Calculated properties

r2SCAN predicts that Ag at the Σ17 (410)[001] symmetric tilt grain boundary in fcc Cu (one solute atom per 0.79 nm²) (remark: not checked against measurements) has a surface segregation energy from a substitutional site in bulk Cu, solute at its most stable site on either fracture surface (negative if bound) of -0.86 eV.
r2SCAN predicts that Mg at the coincidence interface of Cu(111) with O-terminated α-quartz SiO2(0001) (one solute atom per 0.66 nm², matched at 4:1 surface cells, rotated by 0°, SiO2 strained by 2.8% and 2.8%) (remark: not checked against measurements; an idealized interface, with no sites tried inside the SiO2; the conductor would break within itself first; the bare oxygen-rich face may have a lower form) has a fracture-surface segregation energy of a solute in Cu, from a bulk substitutional site to the Cu fracture surface, negative if bound of -0.94 eV.
r2SCAN gives Mn at the coincidence interface of Cu(111) with C-terminated 3C-SiC(-1-1-1) (one solute atom per 0.72 nm², matched at 13:9 surface cells, rotated by 13.9°, SiC strained by -1.4% and -1.4%) (remark: not checked against measurements; an idealized interface, with no sites tried inside the SiC; includes a transfer of charge that parted faces wouldn't have) a surface segregation energy, substitutional solute in bulk Cu to the SiC fracture surface, negative if bound of -1.34 eV.
r2SCAN predicts that Mn at the coincidence interface of Cu(111) with Ta-terminated trigonal Ta2N(0001) (one solute atom per 0.72 nm², matched at 13:9 surface cells, rotated by 13.9°, Ta2N strained by -1.2% and -1.2%) (remark: not checked against measurements; an idealized interface, with no sites tried inside the Ta2N; the conductor would break within itself first) has a surface segregation energy, substitutional solute in bulk Cu to the Ta2N fracture surface, negative if bound of 0.12 eV.
r2SCAN gives F at the coincidence interface of Cu(111) with Ru(0001) (one solute atom per 0.72 nm², matched at 13:12 surface cells, rotated by 16.1°, Ru strained by -2.7% and -2.7%) (remark: not checked against measurements; an idealized interface, with no sites tried inside the Ru; the conductor would break within itself first) a fracture-surface segregation energy of a solute in Cu, from a bulk substitutional site to the Cu fracture surface, negative if bound of -2.42 eV.